Computed values

formula & symmetry & theory & result \\
\hline
NdC6N9 & Cmcm & DFT-r2SCAN & number of 5d electrons per neodymium atom in filled states 1.3; barycentre of the filled part of the Nd 5d band referenced to the valence band edge Ev -4.11 eV; number of 2p electrons per carbon atom in filled states 2.1; barycentre of the filled part of the C 2p band referenced to the valence band edge Ev -4.54 eV; number of 2p electrons per nitrogen atom in filled states 3.7; barycentre of the filled part of the N 2p band referenced to the valence band edge Ev -3.39 eV \\
Fe2OsBr8 & C2/m & DFT-HSE06 & size of the largest magnetic moment inside any iron atomic sphere 3.49 μB; size of the largest magnetic moment inside any osmium atomic sphere 1.30 μB \\
Mg2CuAg & Fm-3m & DFT-r2SCAN & imaginary part of the dielectric constant due to interband transitions at 0.5 eV 11; imaginary part of the dielectric constant due to interband transitions at 0.75 eV 20; imaginary part of the dielectric constant due to interband transitions at 1 eV 11; imaginary part of the dielectric constant due to interband transitions at 1.25 eV 9.9; imaginary part of the dielectric constant due to interband transitions at 1.5 eV 13; imaginary part of the dielectric constant due to interband transitions at 2 eV 24 \\
LaTiTa3O11 & C2 & DFT-r2SCAN & C44 93.7 GPa; C55 91.4 GPa; C66 33.7 GPa; C15 7.5 GPa; C25 7.2 GPa; C35 -3.6 GPa \\
Mg2ZnAsN & P4/mmm & DFT-r2SCAN & average volume per atom 14.5 Å^3/atom \\
SrZnOS & Cmc2_1 & DFT-r2SCAN & compression modulus 66 GPa \\
Co2TeSeBr2 & Pmm2 & r2SCAN+rVV10 & computed Eg (with SOC) 0.00 eV \\
NaSmSiO4 & Pnma & r2SCAN shifted to the HSE06 gap & a-axis refractive index at 589 nm 1.72; refractive index along the b axis at 589 nm 1.70; nc(589 nm) 1.68 \\
Sr2Cu2FeAlO7 & Ima2 & r2SCAN+U & Sr-site Vzz -7.55 ×10²¹ V/m²; asymmetry parameter η of the Sr EFG tensor 0.72; unsigned quadrupole coupling constant (QCC) of Sr 55.7 MHz; frequency of the uppermost Sr NQR line 8.88 MHz; Cu-site Vzz -9.26 ×10²¹ V/m²; asymmetry parameter η of the Cu EFG tensor 0.05 \\
NiTiWO6 & P-31c & r2SCAN+U & number of 3d electrons per nickel atom in filled states 8.1; barycentre of the filled part of the Ni 3d band referenced to the valence band edge Ev -2.48 eV; number of 3d electrons per titanium atom in filled states 1.9; barycentre of the filled part of the Ti 3d band referenced to the valence band edge Ev -3.33 eV; number of 5d electrons per tungsten atom in filled states 2.9; barycentre of the filled part of the W 5d band referenced to the valence band edge Ev -4.44 eV \\
La2Cu4Al5 & Fmmm & DFT-r2SCAN & Cu–Al nearest-neighbor distance 2.47 Å; La–Cu nearest-neighbor distance 3.12 Å \\
RbPo & Pbam & r2SCAN+rVV10 & CBM effective mass 0.64 mₑ \\
Li6NiF8 & Fm-3m & r2SCAN+U & computed VBM–CBM gap 5.35 eV \\
CsNiF3 & R-3m & r2SCAN+U & shear modulus μ 25.7 GPa; Young modulus 65.7 GPa; Poisson's ratio 0.28; theoretical density 5.09 g cm⁻³; bulk modulus of elasticity 49.5 GPa; elastic anisotropy (universal index) 0.15 \\
Rb2OsBr5Cl & I4mm & r2SCAN+rVV10 & effective mass of electrons in the (001) plane 12 mₑ; effective electron mass in the c direction 5.6 mₑ \\
HfPdAu4 & C2/m & DFT-r2SCAN & imaginary part of the dielectric constant due to interband transitions at 0.5 eV 39; imaginary part of the dielectric constant due to interband transitions at 0.75 eV 35; imaginary part of the dielectric constant due to interband transitions at 1 eV 44; imaginary part of the dielectric constant due to interband transitions at 1.25 eV 36; imaginary part of the dielectric constant due to interband transitions at 1.5 eV 27; imaginary part of the dielectric constant due to interband transitions at 2 eV 17 \\
HoNi4As2 & P4_2/mnm & DFT-r2SCAN & compression modulus 163 GPa \\
Mg3Pd7Si4 & C2/m & DFT-r2SCAN & Pd–Si nearest-neighbor distance 2.33 Å; Mg–Pd nearest-neighbor distance 2.82 Å; Mg–Si nearest-neighbor distance 2.84 Å \\
Sr3IrZn2 & Pnma & DFT-r2SCAN & average volume per atom 30.1 Å^3/atom \\
Mg2Rh3Ge & Cmmm & DFT-r2SCAN & imaginary part of the dielectric constant due to interband transitions at 3 eV 11; imaginary part of the dielectric constant due to interband transitions at 5 eV 6.8 \\
ordered Rb0.875Na0.125Ge & Pa-3 & DFT-r2SCAN & energy above the convex hull 0.0 meV/atom; cohesive energy per atom 2.62 eV per atom; theoretical density 3.47 g cm⁻³ \\
Pd2AuF8 & C2/m & DFT-r2SCAN & avg. Bader vol. (Pd) 12.8 Å^3; avg. Bader vol. (Au) 18.1 Å^3; avg. Bader vol. (F) 14.2 Å^3 \\
Ba2MnGaTe5 & Cmc21 & r2SCAN+rVV10 & number of 4p electrons per gallium atom in filled states 1.9; number of 5s electrons per tellurium atom in filled states 1.8; barycentre of the filled part of the Te 5s band referenced to the Fermi energy -10.49 eV; number of 5p electrons per tellurium atom in filled states 4.8; barycentre of the filled part of the Te 5p band referenced to the Fermi energy -1.93 eV \\
TiPdAuGa & F-43m & DFT-r2SCAN & avg. Bader vol. (Ti) 9.9 Å^3; avg. Bader vol. (Pd) 18.5 Å^3; avg. Bader vol. (Au) 21.1 Å^3; avg. Bader vol. (Ga) 13.4 Å^3 \\